Compound & Symmetry & Case & Functional & Result \\
\hline
In2SnO5 & Cmcm & electrons & r²SCAN+SOC & maximum power factor divided by relaxation time at 300 K 2.0 ×10¹⁰ W/(m K² s); maximum power factor divided by relaxation time at 600 K 5.5 ×10¹⁰ W/(m K² s); maximum power factor divided by relaxation time at 900 K 9.8 ×10¹⁰ W/(m K² s) \\
Y2O2Te & Fddd & - & DFT (r2SCAN) & frequency of the highest phonon mode 537 1/cm; highest LO phonon frequency at Γ 537 1/cm; average phonon frequency 243 1/cm; Debye temperature ΘD based on the mean phonon frequency ⟨ω⟩ 465 K; largest phonon DOS gap 29 1/cm; energy of zero-point lattice vibrations 45.1 meV/atom \\
C-type Pr₂O₃ & - & 300 K & DFT (r2SCAN) & third-order force as a percentage of the second-order force for classical thermal displacements 16; percentage share of four-phonon interactions in the scattering of heat-conducting phonons 3; coherence contribution to lattice thermal conductivity in percent 8 \\
HoRh & Pm-3m & - & DFT (r2SCAN) & electron–phonon mass-enhancement parameter λ 0.11; Σλ_ν/λ for the three lowest phonon branches (ν = 1–3) 70 %; superconducting transition temperature neglecting 4f magnetic moments 0.00 K; superconducting transition temperature from an anisotropic calculation without 4f moments 0.00 K; renormalized Sommerfeld coefficient γ0(1 + λep) 2.3 mJ/(K² mol of formula units); electronic density of states N(EF) for both spin directions 0.43 per eV per atom \\
PdZn₂O₄ & Imma & 300 K & DFT (r2SCAN) & wavenumber below which modes carry 50% of the heat in a polycrystal with 100 nm grains 83 1/cm; wavenumber below which modes carry 90% of the heat in a polycrystal with 100 nm grains 256 1/cm \\
WBaTeO₅F₂ & P2₁/c & hole-type charge carriers & r²SCAN+SOC & Seebeck coefficient at 600 K and a carrier concentration of 1e+18 cm⁻³ 691 μV K⁻¹; Seebeck coefficient at 600 K and a carrier concentration of 1e+19 cm⁻³ 493 μV K⁻¹; Seebeck coefficient at 600 K and a carrier concentration of 1e+20 cm⁻³ 295 μV K⁻¹; Seebeck coefficient at 600 K and a carrier concentration of 1e+21 cm⁻³ 104 μV K⁻¹ \\
ZnTe₆O₁₃ & R3̄ & - & DFT (r2SCAN) & Zn-projected ⟨ωph⟩ 150 1/cm; Te-projected ⟨ωph⟩ 175 1/cm; O-projected ⟨ωph⟩ 404 1/cm \\
RhLaSr₃O₆ & R3̄c & 300 K & DFT (r2SCAN) & wavenumber below which modes carry 50% of the heat in a polycrystal with 100 nm grains 77 1/cm; wavenumber below which modes carry 90% of the heat in a polycrystal with 100 nm grains 220 1/cm \\
LaSbO₄ & P2₁/c & - & DFT (r2SCAN) & largest ωLO among the polar modes 718 1/cm \\
Nb₂K₄Si₈O₂₃ & P1̄ & - & DFT (r2SCAN) & high-frequency dielectric constant ε∞ 2.63; ionic dielectric constant ε_ion 5.55; index of refraction 1.62; linear birefringence 0.029; sub-gap reflectivity R 0.056; αel 45.1 Å³ per formula unit \\
Mg₂Ca₂GeSi & P4mm & 600 K & DFT (r2SCAN) & wavenumber below which modes carry 50% of the heat in a polycrystal with 100 nm grains 84 1/cm; wavenumber below which modes carry 90% of the heat in a polycrystal with 100 nm grains 194 1/cm \\
CaB₆O₁₀ & P2₁/c & - & DFT (r2SCAN) & one-dimensional rms displacement of Ca atoms at 0 K 0.052 Å; one-dimensional rms displacement of B atoms at 0 K 0.053 Å; one-dimensional rms displacement of O atoms at 0 K 0.057 Å \\
PdHf₂ & I4/mmm & - & DFT (r2SCAN) & temperature coefficient of resistivity at 300 K 0.35 % per K; 77 K resistivity 3.4 micro-ohm cm; electrical resistivity ρ at 300 K of a 8 nm wire oriented along the most favourable of the three axes 31 micro-ohm cm; current-weighted MFP at 300 K 8.0 nm; Drude relaxation time at 300 K 13 fs; electronic contribution to the thermal conductivity at 300 K (Wiedemann–Franz law) 43 W/m·K \\
Cr₂S₃ & P2₁/m & 600 K & DFT (r2SCAN) & wavenumber below which modes carry 50% of the heat in a polycrystal with 100 nm grains 91 1/cm; wavenumber below which modes carry 90% of the heat in a polycrystal with 100 nm grains 180 1/cm \\
Ta₂O₅ & C2/m & negative charge carriers (e⁻) & HSE06+SOC & max. power factor/τ (Seebeck magnitude ≥ 100 μV/K, T = 300 K) 6.1 ×10¹⁰ W/(m K² s); max. power factor/τ (Seebeck magnitude ≥ 100 μV/K, T = 600 K) 32 ×10¹⁰ W/(m K² s) \\
Ni₂Fe₅ & I4/mmm & - & DFT (r2SCAN) & percentage change in lattice constant a for a volume change of 1% 0.29; percent change in lattice parameter c per 1% change in volume 0.42 \\